amorphous In-Ga-Zn oxide (In:Ga:Zn = 2:2:1), O atom (of a hydroxyl; neighbours In at 2.15 Å (which has 5 O), In at 2.22 Å (7 O); H at 0.980 Å; 0.98 Å from the defect) at interstitial H (charge -1; as a hydroxyl; nearest metals Zn at 2.4 Å, In at 2.7 Å, In at 2.8 Å, Ga at 2.9 Å and In at 3.1 Å)
functional: DFT (r2SCAN)
remark: not checked against measurements; a learned potential made the glass; metals trap two of the electrons, and in HSE06 such forms are almost never as stable as charge +1; without the cell's charged background, about 0.2 eV higher per unit of positive charge; with the core hole its sign may differ
initial-state oxygen 1s core-electron binding energy minus its mean value in the film without defects: 0.06 eV
ΔEB(O 1s, initial state) with respect to the same site in the defect-free cell: 0.13 eV

β-Si3N4 [#176], point defect V(N), charge -3, on the N site with 3 Si at 1.73 to 1.74 Å, atom: Si with 3 N at 1.84 to 1.87 Å and 1 Si at 2.44 Å, 1.5 Å from the defect
functional: HSE06 ΔSCF on r2SCAN geometries
remark: such values missed their lab check; the frozen core may make Si's shifts 10 to 20% too large
Si 2p binding energy shift with respect to the pristine bulk: -3.91 eV

Ca2Pd3Ge [R-3m]
functional: RPBE + Boltzmann transport
remark: the same calculation in r2SCAN missed its lab check
a-axis phonon-limited resistivity at 673 K: 46.0 uOhm cm
c-axis phonon-limited resistivity at 673 K: 23.0 uOhm cm
direction-averaged phonon-limited resistivity at 673 K: 34.5 uOhm cm

O vacancy in the near-interface region of amorphous Al2O3 on (001)-oriented bixbyite In2O3, 1.9 Å into the amorphous Al2O3 from interface 1, total charge +2, reaction: H in the O vacancy + H on a nearby anion → the vacancy + H2
functional: DFT (r2SCAN)
remark: one path at one site in one model; not checked against measurements
Ea,fwd: 1.45 eV
reverse energy barrier: 0.62 eV
ΔE_rxn: 0.84 eV

O_i in a TiN(111)/a-HfO2/TiN(111) stack with 5.2 extra O atoms/nm², at interface 1, 1.3 Å away from the last atomic plane of the electrode, 8.6×10¹³ cm⁻²
functional: DFT (r2SCAN)
remark: one site in one model; the defect moves or rebonds away from this site
electrons donated by the defect to the electrode (Bader): -0.71
d_min of the O atom (bond to Hf): 2.08 Å
Bader charge on O: -1.38 e

gas-phase dissociation GaMe2⁺ → GaMe + CH3⁺
functional: ωB97M-V//ωB97X-D3(BJ)
remark: not checked against measurements
reaction energy for dissociation at 0 K: 5.22 eV

RhOI + I⁺ + 2e⁻ channel in the electron ionization of gas-phase RhOI2
functional: B2GP-PLYP-D3(BJ)//ωB97X-D3(BJ)
remark: not checked against measurements; includes a large, rough spin-orbit shift
thermochemical threshold at 0 K: 12.43 eV

the 180° domain wall on (11-20) in wurtzite AgI, the armchair inversion boundary, at +3% biaxial strain across the polar axis
functional: HSE06 on r2SCAN+rVV10 geometries
remark: not checked against measurements
domain wall energy: 63.3 mJ/m²
DW migration barrier (whole wall, one step): 10.8 mJ/m²

diamond cubic Si, point defect Ca(i), most stable configuration of each charge state
functional: DFT (r2SCAN)
(2+/1+) double donor level above the valence band: 0.58 eV
pressure coefficient of the (+2/+1) charge transition level with respect to the valence band edge: -18 meV/GPa
shift per unit pressure of the (+2/+1) trap depth measured from the conduction band edge, EC − ET: 0 meV/GPa

NNN + H⁻ channel of DEA to gaseous HN3, parent molecule: hydrazoic acid
functional: B2GP-PLYP-D3(BJ)//ωB97X-D3(BJ)
remark: not checked against measurements
thermochemical threshold at 0 K: 3.32 eV

O vacancy with added H near the interface of Al2O3 on GaN(0001), depth 0.8 Å in a-Al2O3 from interface 1 with the Ga face (0001) of GaN
functional: HISS
remark: one site in one model; not checked against measurements
energy gain on capture of a free H atom (positive if bound) without change of the charge state +1: 3.67 eV
energy cost of removing the bound H as a free atom with EF at the conduction band edge of GaN: 1.91 eV

CH2OH(a) → HCHO(a) + H(a) on the Rh(111) facet
functional: RPBE//rev-vdW-DF2
reaction barrier measured from the adsorbed reactant: 0.79 eV

reaction [Ga(C6H6O7)(H2O)4]⁺ ⇌ [Ga(C6H5O7)(H2O)3] + H2O + H⁺ in aqueous solution, ligand, in any protonation state: citrate
functional: r2SCAN-D4/SMD//B3LYP-D4 with no outer waters and a literature proton hydration energy
remark: the same calculation in ωB97M-V/SMD missed its lab check; the method's mean absolute error on like measurements is 4.0 log units
pK_a at 25 °C: -0.9

hydroxylated m-ZrO2(-111) slab carrying 4.5 bridging OH per nm², reaction O-H* + MoO2Cl2 → O-MoO2Cl* + HCl at a full inhibitor layer of (dimethylamino)trimethylsilane (bound by SiMe3(NMe2) + H* → SiC3H9* + C2H7N; 3.0 per nm²), supercell area of 1.33 nm²
functional: HSE06-D3(BJ)//r2SCAN+rVV10
remark: not checked against measurements
reaction energy from the separated reactants to the separated products: 0.35 eV

gas-phase ion-pair formation e⁻ + ScH(OMe)2 → Sc(OMe)2⁺ + H⁻ + e⁻
functional: ωB97M-V//ωB97X-D3(BJ)
remark: not checked against measurements
thermochemical threshold at 0 K: 8.04 eV

bare Cu(111) slab, reaction C2H5O* → C2H5* + O* at a full inhibitor layer of ethanol (bound by EtOH → C2H5O* + ½ H2; 4.7 per nm²), supercell area of 1.48 nm²
functional: rev-vdW-DF2//r2SCAN+rVV10
remark: r2SCAN+rVV10 missed its lab check on layers' densities and losses
energy barrier: 1.71 eV

P21/c-phase ZrO2 with an uncompensated oxygen-vacancy concentration of 1.56% of oxygen sites, no applied stress or strain, modeled with a Zr32O63 cell
functional: DFT (r2SCAN)
remark: not checked against measurements
shortest pseudocubic lattice parameter: 5.153 Å
middle pseudocubic lattice parameter: 5.227 Å
maximum pseudocubic lattice parameter: 5.322 Å

WCl6 adsorption complex on an isolated two-dimensional MoS2 single layer, undissociated, 0.72 molecules/nm²
functional: r2SCAN+rVV10
remark: not checked against measurements
ΔE_ads (negative means binding): -0.52 eV

interstitially incorporated Mo in amorphous GeO2, net charge +3, Fermi energy at midgap, cell average over ground-state sites
functional: HSE06 on r2SCAN geometries
remark: not checked against measurements; a learned potential made the glass
incorporation energy relative to an isolated Mo atom: -5.36 eV

gas-phase reaction MoCpEt(CO)3 + NH3 → MoCp(NH2)(CO)3 + C2H6
functional: ωB97M-V//PBE0-D3(BJ)
remark: not checked against measurements; the barrier from the reactants' complex may be much higher
Δ‡H (one step, 298 K, from separated reactants): 230.8 kJ/mol
ΔG‡ (298 K, 1 bar), one step, relative to separated reactants: 271 kJ/mol
ΔG‡ (500 K, 1 bar), one step, relative to separated reactants: 299 kJ/mol
ΔG‡ (700 K, 1 bar), one step, relative to separated reactants: 327 kJ/mol

the reaction SiOH* → OH* + Si* on Mo/Si-terminated tetragonal MoSi2(110)
functional: rev-vdW-DF2
remark: this method missed its lab check; the barrier may be too low, as DFT didn't follow the whole path
reaction barrier measured from the adsorbed reactant: 0.76 eV

the gas-phase reaction Sc(OMe)3 + H2O → Sc(OH)(OMe)2 + MeOH
functional: ωB97M-V//PBE0-D3(BJ)
remark: not checked against measurements
reaction enthalpy at 298 K: 6.0 kJ/mol
ΔG_rxn at 298 K and 1 bar: 2 kJ/mol
ΔG_rxn at 500 K and 1 bar: -3 kJ/mol
ΔG_rxn at 700 K and 1 bar: -8 kJ/mol

conversion of adsorbed CH2CNC and adsorbed oxygen into adsorbed CHCNC and adsorbed OH on Ru(10-15)
functional: RPBE//rev-vdW-DF2
ΔE‡ from the separately adsorbed reactants: 2.19 eV

rutile TiO2 with 1 Sr for Ti and 1 O vacancy in 16 formula units, lowest arrangement found, stress-free, space group Cm, the ideal rutile cell's axes a ≤ b, single domain at 0 K and fixed strain
functional: DFT (PBEsol)
remark: the same calculation in r2SCAN+rVV10 missed its lab check; the rutile cell is partly reconstructed; the rutile cell can't hold a distortion that may lower it; the cell is polar, so this may be a frozen ferroelectric's response; undoped rutile TiO2 comes out much too soft
lowest principal static dielectric constant: 52.3
intermediate principal static dielectric constant: 145
largest principal static dielectric constant: 194

wurtzite GaN [P63mc], Ga on N's site, charge +1, spin 3/2, about C3v symmetry, nucleus: Ga with 3 N at 1.92 Å and 1 Ga at 2.34 Å, 2.34 Å from the atom with the most spin
functional: hybrid DFT (HSE06)
remark: the isotropic part lacks core polarization
Fermi contact term for ⁶⁹Ga: 55.3 MHz
axial hyperfine coupling constant b of ⁶⁹Ga (with A∥ = a + 2b): 23.9 MHz

Si0.5Ge0.5(100)-(2×1), with one F on each dimer atom, etch step F(g) → F (on the site's own Ge), with none of the surface's bonds parted (the first reaction of F• near the Ge-Ge back bond of (*Ge)2GeF2; once the site has reacted with 1 F2), 1.22 nm² cell
functional: r2SCAN+rVV10
remark: its electronic state is in doubt; one random arrangement of the alloy; the etchant has already bound at the start; the saddle may be that of another motion
ZPE correction to Ea, referenced to the start of the path: -0.03 eV
change in zero-point energy from the separated reactants to the transition state: 0.03 eV

gaseous ScCl2(OEt), name: dichloro(ethoxo)scandium
functional: ωB97X-D3(BJ)
distance from central Sc to ligand Cl: 2.304 Å
interatomic distance d(Sc-O): 1.819 Å
∠Cl–Sc–Cl: 123 deg
smallest Cl–Sc–O valence angle: 118 deg
largest Cl–Sc–O bond angle: 119 deg

gas-phase dissociative electron attachment e⁻ + Zn(allyl)Cl → Zn(allyl)⁻ + Cl
functional: B2GP-PLYP-D3(BJ)//ωB97X-D3(BJ)
remark: not checked against measurements
thermochemical threshold at 0 K: 3.33 eV

aminated monoclinic HfO2(001), with 3.8 bridging NH2 and 3.8 bridging OH per nm², surface Hf atom (bonded to 5 O and N, and to Cl of the adsorbate; 1.2 Å below the adsorbate-free surface's top heavy atom) beside the adsorbed product of the step N-H* + HfCl4 → N-HfCl3* + HCl, coverage 0.95 per nm²
functional: r2SCAN ΔSCF on r2SCAN+rVV10 geometries
remark: its lab check passed, but had no case like this; the surface is metastable, as it has a lower form; the product may have lower forms; less sure for a transition metal in a compound
Hf 4f7/2 binding energy shift relative to the substrate peak: -0.21 eV
initial-state contribution to the Hf 4f7/2 core-level shift relative to the substrate peak: -0.30 eV
final-state contribution to the Hf 4f7/2 core-level shift relative to the substrate peak: 0.09 eV

β-SiC, point defect Fe(Si), 1 × 10^20 defects per cm^3, each with charge -1 and 5 unpaired electrons, no phonon scattering by free carriers
functional: r2SCAN + T-matrix and Boltzmann transport
remark: this method missed its lab check on dopants that give free carriers; the defect's scattering is probably a little low; leaves out scattering by the defect's spin or reorientation
mean defect-induced phonon scattering rate at 2 THz: 0.14 ns⁻¹
mean defect-induced phonon scattering rate at 3 THz: 0.97 ns⁻¹
mean defect-induced phonon scattering rate at 4 THz: 5.1 ns⁻¹
mean defect-induced phonon scattering rate at 6 THz: 190 ns⁻¹
mean defect-induced phonon scattering rate at 8 THz: 110 ns⁻¹
mean defect-induced phonon scattering rate at 12 THz: 76 ns⁻¹

the gas-phase dissociation C2F5CN → CF2CF2CN + F, parent molecule: pentafluoropropionitrile
functional: CCSD(T)//ωB97X-D3(BJ)
remark: not checked against measurements
bond cleavage energy at 0 K: 5.34 eV

gas-phase reaction BHF2 → BF2 + H
functional: a collision-limit estimate on CCSD(T)//PBE0-D3(BJ) with Lindemann falloff
remark: not checked against measurements
lg(k_upper / s⁻¹) at 300 °C, 100 Pa of N2: -29.0